DFT results

crystal & symmetry & case & functional & remark & result \\
\hline
monoclinic hafnium oxide & P2$_1$/c, #14 & La$_{\mathrm{Hf}}$-F$_{\mathrm{i}}$ associate, in its lowest form at each charge & DD-r2SCAN & not checked against measurements & lowest eigenvalue of the elastic dipole tensor in charge state -2, with the Fermi level at the VBM (positive for lattice expansion) 19.4 eV; middle principal elastic dipole moment at charge -2, Fermi level at VBM (sign convention: positive expands the crystal) 23.2 eV; largest elastic dipole eigenvalue at charge -2, Fermi energy at the valence-band maximum (positive if the lattice expands) 30.6 eV \\
Si2N2O & Cmc21 & Al on Si's site next to O on N's site, in its lowest form at each charge & HSEsol & not checked against measurements & P$_{min}$ (q = 0), lowest principal value of the elastic dipole tensor P$_{ij}$ (P > 0 for expansion) 0.2 eV; intermediate eigenvalue of the elastic dipole tensor in charge state 0 (positive for lattice expansion) 2.7 eV; largest principal value of the elastic dipole tensor in charge state 0 (positive for lattice expansion) 5.4 eV \\
4H-silicon carbide & P6$_3$mc, #186 & B$_{\mathrm{Si}}$-Mg$_{\mathrm{Si}}$ associate, in its lowest form at each charge & HSE06 & the spin is unsure; not checked against measurements & lowest eigenvalue of the elastic dipole tensor in charge state -1, with the Fermi level at the VBM (positive for lattice expansion) -3.0 eV; middle principal elastic dipole moment at charge -1, Fermi level at VBM (sign convention: positive expands the crystal) 0.3 eV; largest elastic dipole eigenvalue at charge -1, Fermi energy at the valence-band maximum (positive if the lattice expands) 6.6 eV \\
α-Al2O3 & R-3c & Ca on Al's site next to La on Al's site, in its lowest form at each charge & r2SCAN & the supercell may bias an open shell's anisotropy; not checked against measurements & P$_{min}$ (q = 0), lowest principal value of the elastic dipole tensor P$_{ij}$ (P > 0 for expansion) 29.8 eV; intermediate eigenvalue of the elastic dipole tensor in charge state 0 (positive for lattice expansion) 51.2 eV; largest principal value of the elastic dipole tensor in charge state 0 (positive for lattice expansion) 56.8 eV \\
monoclinic zirconia & P2$_1$/c, #14 & Nb$_{\mathrm{Zr}}$-v$_{\mathrm{Zr}}$ associate, in its lowest form at each charge & HSE06 & not checked against measurements & lowest eigenvalue of the elastic dipole tensor in charge state -3, with the Fermi level at the VBM (positive for lattice expansion) -5.7 eV; middle principal elastic dipole moment at charge -3, Fermi level at VBM (sign convention: positive expands the crystal) 1.4 eV; largest elastic dipole eigenvalue at charge -3, Fermi energy at the valence-band maximum (positive if the lattice expands) 12.2 eV \\
α-quartz silica & P3$_2$21, #154 & Ga$_{\mathrm{Si}}$-S$_{\mathrm{O}}$ associate, in its lowest form at each charge & r2SCAN & the supercell may bias an open shell's anisotropy; not checked against measurements & P$_{min}$ (q = 0), lowest principal value of the elastic dipole tensor P$_{ij}$ (P > 0 for expansion) 1.5 eV; intermediate eigenvalue of the elastic dipole tensor in charge state 0 (positive for lattice expansion) 4.5 eV; largest principal value of the elastic dipole tensor in charge state 0 (positive for lattice expansion) 9.4 eV \\
wurtzite gallium nitride & P6$_3$mc, #186 & Be$_{\mathrm{Ga}}$-F$_{\mathrm{i}}$ associate, in its lowest form at each charge & DD-r2SCAN & not checked against measurements & lowest eigenvalue of the elastic dipole tensor in charge state -1, with the Fermi level at the VBM (positive for lattice expansion) -2.3 eV; middle principal elastic dipole moment at charge -1, Fermi level at VBM (sign convention: positive expands the crystal) -0.4 eV; largest elastic dipole eigenvalue at charge -1, Fermi energy at the valence-band maximum (positive if the lattice expands) 19.9 eV \\